{"formula": "HZO", "sg": "Pc, monoclinic", "case": "oxygen divacancy (V_O–V_O), two O sites: 2 Hf + 1 Zr at d̄ = 2.11 Å, and 2 Hf + 2 Zr at d̄ = 2.19 Å, M = 0 μB (q = +2), 1 μB (q = +1)", "xc": "r²SCAN", "remark": "a lower electronic state was found; the host also self-traps holes; such values missed their lab check", "free-to-bound emission linewidth at 0 K (hole capture in charge state +1) [eV]": 0.46}
{"formula": "amorphous Y2O3", "case": "reaction Y-O + HCl → Y-Cl + H-O of one molecule with one Y-O bond, at one 2.19 Å bond picked for a low transition state, with the attacked Y bonded to 6 O, and the leaving O to 3 Y at angles of 113° and 124° to the bond, in the product", "xc": "r2SCAN+rVV10", "remark": "a learned potential made the glass; other bonds change too; the molecule falls apart with no barrier; the attacked bond doesn't fully break", "Y···O separation of the attacked centre and the leaving atom [Å]": 2.39, "r(Y_attacked–Cl_molecule) [Å]": 2.81, "distance between the Cl of the molecule and the transferred H [Å]": 2.27, "distance between the leaving-group oxygen and the transferring hydrogen [Å]": 0.98}